Computed values

Q: What does LDA give for Sr2Ca2La4In7Sn in R-3m, rhombohedral (dopants far apart)?
A: The electronic density of states near the Fermi level (within about 0.4 eV) is 0.705 states/eV per atom.